Task: estimate the r2SCAN+rVV10 result for a C atom (bonded to 3 H and Al; one of 2 alike) of intact adsorbed AlMe2(OiPr) on non-crystalline SiO2 carrying 4.1 OH per nm² of surface (coverage 0.69 per nm²) (remark: one small patch, and a learned potential made the glass; the surface is metastable, as it has a lower form; at best metastable, as a reacted form is lower).
Answer: minimum bond distance r_min(C–H) 1.09 Å, largest bond length d(C–H) 1.10 Å, carbon–aluminum bond length 1.95 Å and vertical position with respect to the top non-H surface atom prior to adsorption 0.9 Å